1. Be3HgTe4 (space group P-43m): r²SCAN polycrystalline Poisson's ratio ν (Hill average) 0.272, longitudinal sound speed in the polycrystalline material 3.941 km s⁻¹, aggregate shear-wave velocity VS 2.207 km s⁻¹, Debye temperature from elastic wave velocities 248.1 K
2. Ga2MgRh4Zn (space group P4/mmm), Hg_Zn, substitution level 1/4: LDA mean density of states in a window of roughly ±0.4 eV centred on EF 0.332 states/eV per atom
3. Al2Ti3 (space group R-3m), vanadium at the Ti position (next to 6 Al and 8 Ti), substitution level 1/21: r2SCAN+rVV10 (remark: doubtful: the run may have ended in a false, metastable or unconverged electronic or spin state) substitution energy 0.67 eV
4. (100)-oriented Ba8Ca surface (space group I4/mmm), t_film = 12.8 Å: GGA-PBEsol surface energy 0.44 J m⁻²
5. CaPd2Zn2 (space group P4/mbm), Ag_Pd, substitution level 1/12: GGA-PBEsol substitution energy 1.11 eV
6. defect stannite ZnGa2Se4 (space group I-42m), neutral Ga interstitial, 35-atom cell, from the pure elements: PET-OMat-S+D3(BJ) (machine-learned potential) defect formation energy 2.04 eV
7. In5N2AsSb2 (space group Cm): GGA-PBEsol V/N 24.2 Å³/atom
8. (010)-oriented O4PdPtRb2 surface (space group Amm2), t_film = 4.9 Å: GGA-PBEsol surface energy 0.16 J m⁻²
9. MoPt2SSe4Te (space group P1): CAM-B3LYP (remark: doubtful) calculated VBM–CBM gap 2.65 eV
10. Ag3F4LiSr4Te4 (space group I-42m): GAM electron effective mass 0.24 m₀
11. Ba2NaO12Sr2Ta3 (space group Fmmm): TM (remark: doubtful: it includes the strain energy of another functional's geometry) ΔH_mix relative to NaBa4Ta3O12 (Im-3m) and NaSr4Ta3O12 (Im-3m) 1.881 meV atom⁻¹
12. MoRu6W (space group P-3m1): HSE06 mean density of states in a window of roughly ±0.4 eV centred on EF 0.839 states/eV per atom